Computed values

* InAl3Ga2PAs5 (space group Cm): TPSS (remark: doubtful: it includes the strain energy of another functional's geometry) ΔH_mix relative to InAl5PAs5 (Cm) and InGa5PAs5 (Cm) 2.633 meV per atom